{"compound": "BiSc2AlO6", "space_group": "R3", "method": "DFT (PBE)", "electron band mass [m_0]": 0.90}